First-principles data

When HfZn (P4/nmm) is calculated with HISS, the near-Fermi-level density of states (DOS, window half-width ≈ 0.2 eV) is 0.422 states/eV per atom and the avg. Fermi velocity vF is 5.241 10⁵ m/s. When Ba2GaAl (R3m) is calculated with HISS, the near-Fermi-level density of states (DOS, window half-width ≈ 0.2 eV) is 0.352 states/eV per atom and the avg. Fermi velocity vF is 3.525 10⁵ m/s. We ran HSE06 hybrid DFT on MgHg2SSe2 (Immm) (on the lattice of MgCd2SSe2) and found that its near-Fermi-level density of states (DOS, window half-width ≈ 0.2 eV) is 0.190 states/eV per atom. When ZnPt2In (Pmm2) (-0.5% (010) biaxial strain) is calculated with rMS-RPBEl, the near-Fermi-level density of states (DOS, window half-width ≈ 0.2 eV) is 0.263 states/eV per atom, the avg. Fermi velocity vF is 10.74 10⁵ m/s, the strain energy per atom is 0.583 meV per atom and the average in-plane stress (σxx + σyy)/2 (tensile > 0) is -1.281 GPa. When HfNbSe4 (P2/m) is calculated with HSE06+D3(BJ), the near-Fermi-level density of states (DOS, window half-width ≈ 0.2 eV) is 0.321 states/eV per atom. When MoVN (P3m1) is calculated with r2SCAN meta-GGA, the near-Fermi-level density of states (DOS, window half-width ≈ 0.2 eV) is 0.697 states/eV per atom, the avg. Fermi velocity vF is 4.750 10⁵ m/s, the unscreened plasma energy averaged over polarisation directions is 6.284 eV, the ab-plane unscreened plasma frequency is 5.972 eV, the unscreened plasma frequency along c is 6.864 eV and the (ρλ)_avg over directions is 6.544 10⁻¹⁶ Ω m². We ran MS1 on YPt2Au3 (Imm2) and found that its near-Fermi-level density of states (DOS, window half-width ≈ 0.2 eV) is 0.289 states/eV per atom. When Pd4AuSn (C2/m) (-1.5% [001] uniaxial strain) is calculated with r2SCAN meta-GGA, the near-Fermi-level density of states (DOS, window half-width ≈ 0.2 eV) is 0.386 states/eV per atom, the strain energy per atom is 1.253 meV per atom and the uniaxial stress (tension positive) is -1.756 GPa. We ran rVV10 on 2H-niobium disulfide (under +2.25% shear between [1-100] and [0001]) and found that its near-Fermi-level density of states (DOS, window half-width ≈ 0.2 eV) is 0.960 states/eV per atom, its strain energy per atom is 0.438 meV per atom and its σ_shear is 0.311 GPa. We ran r2SCAN meta-GGA on In3AlPSb3 (R3m) (same cell size and shape as Ga3AlPSb3) and found that its near-Fermi-level density of states (DOS, window half-width ≈ 0.2 eV) is 0.021 states/eV per atom. When TaSi2 (Cmcm) (on the lattice of HfSi2) is calculated with HSE06 hybrid DFT, the near-Fermi-level density of states (DOS, window half-width ≈ 0.2 eV) is 0.353 states/eV per atom. When Ta4Ti3 (P6/mmm) is calculated with GGA-PBEsol, the near-Fermi-level density of states (DOS, window half-width ≈ 0.2 eV) is 1.462 states/eV per atom, the Hill shear modulus is 25.30 GPa, the Hill-averaged Young's modulus is 72.11 GPa, the elastic tensor component C11 is 185.3 GPa, the elastic tensor component C12 is 129.0 GPa and the elastic tensor component C13 is 146.1 GPa. When Sr2CaInN3 (P4/mmm) is calculated with GGA-PBEsol, the near-Fermi-level density of states (DOS, window half-width ≈ 0.2 eV) is 0.255 states/eV per atom. We ran r2SCAN meta-GGA on SrPtMg2Si (I4mm) and found that its near-Fermi-level density of states (DOS, window half-width ≈ 0.2 eV) is 0.362 states/eV per atom, its unscreened plasma energy averaged over polarisation directions is 4.501 eV, its ab-plane unscreened plasma frequency is 3.303 eV, its unscreened plasma frequency along c is 6.243 eV, its (ρλ)_avg over directions is 18.42 10⁻¹⁶ Ω m² and its basal-plane ρλ is 29.33 10⁻¹⁶ Ω m². When ScBiS2 (C2/c) (ε = -2.4% along [010], all other strain components zero) is calculated with HSE06 hybrid DFT, the near-Fermi-level density of states (DOS, window half-width ≈ 0.2 eV) is 0.122 states/eV per atom, the strain energy per atom is 4.733 meV per atom and the uniaxial stress (tension positive) is -2.566 GPa. When Sr2Fe2OS2H2 (I4/mmm) is calculated with r2SCAN+rVV10, the near-Fermi-level density of states (DOS, window half-width ≈ 0.2 eV) is 0.250 states/eV per atom, the DOS spin polarization near EF is -99.35 % and the largest local magnetic moment (spin contribution) is 3.423 μB. We ran HSE06 hybrid DFT on TaNi2Cu (Pmmm) (same cell size and shape as TaPt2Cu) and found that its near-Fermi-level density of states (DOS, window half-width ≈ 0.2 eV) is 0.552 states/eV per atom and its avg. Fermi velocity vF is 4.901 10⁵ m/s. When Pd7In (I4/mmm) (+1% uniaxial strain along [100]) is calculated with rev-vdW-DF2, the near-Fermi-level density of states (DOS, window half-width ≈ 0.2 eV) is 1.282 states/eV per atom. When CrB-type yttrium monosilicide is calculated with GGA-PBEsol, the near-Fermi-level density of states (DOS, window half-width ≈ 0.2 eV) is 0.532 states/eV per atom and the avg. Fermi velocity vF is 4.328 10⁵ m/s. When HfAuMg2 (F-43m) is calculated with LDA (VWN), the near-Fermi-level density of states (DOS, window half-width ≈ 0.2 eV) is 0.463 states/eV per atom. When CaNi3Al2 (P6/mmm) (at 4 GPa) is calculated with GGA-PBEsol (remark: doubtful), the near-Fermi-level density of states (DOS, window half-width ≈ 0.2 eV) is 0.386 states/eV per atom. When WGe2 (P6222) is calculated with TASK, the near-Fermi-level density of states (DOS, window half-width ≈ 0.2 eV) is 0.187 states/eV per atom. When TiWCrC3 (P3m1) is calculated with HSE06 hybrid DFT, the near-Fermi-level density of states (DOS, window half-width ≈ 0.2 eV) is 0.179 states/eV per atom, the DOS spin polarization near EF is 17.42 %, the Hill shear modulus is 164.8 GPa, the Hill-averaged Young's modulus is 415.5 GPa, the elastic tensor component C11 is 590.8 GPa and the elastic tensor component C12 is 147.5 GPa. We ran DFT-LDA on BaCuSn3 (I4mm) (-0.5% (100) biaxial strain) and found that its near-Fermi-level density of states (DOS, window half-width ≈ 0.2 eV) is 0.291 states/eV per atom. We ran revTPSS on MoMnFeAl (P4mm) and found that its near-Fermi-level density of states (DOS, window half-width ≈ 0.2 eV) is 0.436 states/eV per atom and its avg. Fermi velocity vF is 2.533 10⁵ m/s. We ran mBEEF on ZrTa2TiSi2 (Cm) and found that its near-Fermi-level density of states (DOS, window half-width ≈ 0.2 eV) is 0.572 states/eV per atom. When Hf4C3O (Cmmm) is calculated with vdW-DF, the near-Fermi-level density of states (DOS, window half-width ≈ 0.2 eV) is 0.229 states/eV per atom. We ran r2SCAN meta-GGA on CaMgLa2 (Fm-3m) and found that its near-Fermi-level density of states (DOS, window half-width ≈ 0.2 eV) is 0.873 states/eV per atom, its avg. Fermi velocity vF is 3.933 10⁵ m/s, its unscreened plasma energy averaged over polarisation directions is 3.232 eV and its (ρλ)_avg over directions is 19.50 10⁻¹⁶ Ω m². When GaAl2N2P (P3m1) (-1.5% [11-20] uniaxial strain) is calculated with r2SCAN meta-GGA, the near-Fermi-level density of states (DOS, window half-width ≈ 0.2 eV) is 0.063 states/eV per atom, the (ρλ)_avg over directions is 104.4 10⁻¹⁶ Ω m², the strain energy per atom is 1.772 meV per atom and the uniaxial stress (tension positive) is -2.732 GPa. When Mo3GeSi2 (P4/mmm) is calculated with r2SCAN meta-GGA, the near-Fermi-level density of states (DOS, window half-width ≈ 0.2 eV) is 1.014 states/eV per atom, the unscreened plasma energy averaged over polarisation directions is 6.860 eV, the ab-plane unscreened plasma frequency is 7.169 eV, the unscreened plasma frequency along c is 6.194 eV, the (ρλ)_avg over directions is 5.486 10⁻¹⁶ Ω m² and the basal-plane ρλ is 5.016 10⁻¹⁶ Ω m². When Ta3B4 (Immm) is calculated with SOGGA, the near-Fermi-level density of states (DOS, window half-width ≈ 0.2 eV) is 0.261 states/eV per atom. We ran TM on ScRh2NiB (P4/mmm) (+3% (110) biaxial strain) and found that its near-Fermi-level density of states (DOS, window half-width ≈ 0.2 eV) is 0.070 states/eV per atom and its average in-plane stress (σxx + σyy)/2 (tensile > 0) is 9.796 GPa.